- amorphous Zr32Si17Te51 oxide: r²SCAN+rVV10 (remark: a learned potential made the glass) density ρ 4.86 g cm⁻³